* amorphous Te-Sb-Ge (36 at.% Sb and 14 at.% Ge, balance Te): r²SCAN+rVV10 (remark: a learned potential made the glass) harmonic phonon specific heat at 500 K 0.210 J g⁻¹ K⁻¹, harmonic phonon specific heat at 600 K 0.210 J g⁻¹ K⁻¹
* amorphous Y55Hf20Zr20Si5 oxide: r²SCAN+rVV10 (remark: a learned potential made the glass) harmonic phonon specific heat at 500 K 0.466 J g⁻¹ K⁻¹, harmonic phonon specific heat at 600 K 0.480 J g⁻¹ K⁻¹
* amorphous SiZrON (32.3 at.% Si, 7.6 at.% Zr, 21.1 at.% O and 39.1 at.% N): r²SCAN+rVV10 (remark: a learned potential made the glass) harmonic phonon specific heat at 500 K 0.796 J g⁻¹ K⁻¹, harmonic phonon specific heat at 600 K 0.848 J g⁻¹ K⁻¹
* amorphous Ga17Te77Se6: r²SCAN+rVV10 (remark: a learned potential made the glass) harmonic phonon specific heat at 100 K 0.175 J g⁻¹ K⁻¹, harmonic phonon specific heat at 150 K 0.196 J g⁻¹ K⁻¹, harmonic phonon specific heat at 200 K 0.204 J g⁻¹ K⁻¹, harmonic phonon specific heat at 250 K 0.209 J g⁻¹ K⁻¹, harmonic phonon specific heat at room temperature 0.211 J g⁻¹ K⁻¹, harmonic phonon specific heat at 400 K 0.214 J g⁻¹ K⁻¹